Computed values

formula, space group, system, functional, density of states N(E) averaged over approximately EF ± 0.4 eV [states/eV per atom], E_strain [meV atom⁻¹], average in-plane stress (σxx + σyy)/2 (tensile > 0) [GPa]
Ba2YCu3O8, P4/mmm, "+1.5% biaxial strain in the (100) plane, other dimensions held", PBEsol, 0.549, 4.408, 4.097